Simulation summary

With r2SCAN+rVV10, we obtain for rhombohedral InGeS3 (space group R-3, #148) a net magnetic moment μ of 0.00 μB/atom.

Calculations on half-Heusler MgPdSb (space group F-43m, #216) with DFT-PBEsol yield a net magnetic moment μ of 0.00 μB/atom.

With DFT-r2SCAN, we obtain for hexagonal Ba3SnO3Te (space group P6_3mc, #186) a net magnetic moment μ of 0.00 μB/atom.

Calculations on CdSb2O4 (space group C2/m) with r2SCAN+rVV10 yield a net magnetic moment μ of 0.00 μB/atom.

With DFT-HSE06, we obtain for stannite Cu2HgGeTe4 a net magnetic moment μ of 0.00 μB/atom.

With r2SCAN+rVV10, we obtain for tetragonal CaScSbTe (space group P4/mmm, #123) a net magnetic moment μ of 0.00 μB/atom.

Calculations on hexagonal La3AgGeS7 (space group P6_3, #173) with DFT-r2SCAN yield a net magnetic moment μ of 0.00 μB/atom.

With DFT-r2SCAN, we obtain for orthorhombic La2(CN2)NBr (space group Cmmm, #65) a net magnetic moment μ of 0.00 μB/atom.

Calculations on cubic ScHfTcPt (space group F-43m, #216) with DFT-r2SCAN yield a net magnetic moment μ of 0.00 μB/atom.

Calculations on monoclinic RbTa(PO4)2 (space group C2/c, #15) with DFT-r2SCAN yield a net magnetic moment μ of 0.00 μB/atom.

Calculations on tetragonal Hf2Cu2In (space group P4/mbm, #127) with DFT-r2SCAN yield a net magnetic moment μ of 0.00 μB/atom.

Calculations on orthorhombic Zr2CuSi4 (space group Cmcm, #63) with DFT-r2SCAN yield a net magnetic moment μ of 0.00 μB/atom.